DFT results

[HSE06] Al2 Bi1 Nd1 O6 [R3, rhombohedral] (remark: 4f levels left out): calculated band gap Eg = 4.34 eV
[r²SCAN] H1 I1 Mg1 S1 [P63mc, hexagonal]: calculated band gap Eg = 3.97 eV
[DD-RSH-CAM with spin-orbit coupling] Ag2 Mg1 S4 Sn1 [P-42m, tetragonal]: calculated band gap Eg = 2.14 eV
[rev-vdW-DF2] AuGaSe2 [I-42d] (remark: without spin-orbit coupling): calculated band gap Eg = 0.00 eV
[HSE06] Li5YS4 [Immm]: calculated band gap Eg = 3.40 eV
[HSE06] Ag2 Hg1 Se3 Sn1 Te1 [Cm, monoclinic]: calculated band gap Eg = 0.26 eV
[r2SCANh] Ca5 Ge3 O11 [P-1, triclinic]: calculated band gap Eg = 5.01 eV
[r²SCAN] Cu2 Mg1 S3 Si1 Te1 [Cm, monoclinic]: calculated band gap Eg = 1.52 eV